Simulation summary

PET-MAD, in a cluster expansion on structures that the potential relaxed and DFT didn't predicts that orthorhombic CdZn2TeIBr3 (Imm2) (pair: Br I) has an antisite fraction at 1000 K from an MLIP-based cluster expansion of 72.4 % and an ordering energy from an MLIP-based cluster expansion of 0.0 meV/atom.

PET-MAD, in a cluster expansion on structures that the potential relaxed and DFT didn't gives KBaCu2Sb2 (P-3m1) (pair: Ba K) an antisite fraction at 1000 K from an MLIP-based cluster expansion of 49.9 % and an ordering energy from an MLIP-based cluster expansion of -2 meV/atom.

PET-MAD, in a cluster expansion on structures that the potential relaxed and DFT didn't gives tetragonal MgZnGe2As4 (I-4) (pair: Mg Zn) an antisite fraction at 1000 K from an MLIP-based cluster expansion of 50 % and an ordering energy from an MLIP-based cluster expansion of -5 meV/atom.

PET-MAD, in a cluster expansion on structures that the potential relaxed and DFT didn't predicts that trigonal KCaCu2Sb2 (P-3m1) (pair: Ca K) has an antisite fraction at 1000 K from an MLIP-based cluster expansion of 0.3 % and an ordering energy from an MLIP-based cluster expansion of 43 meV/atom.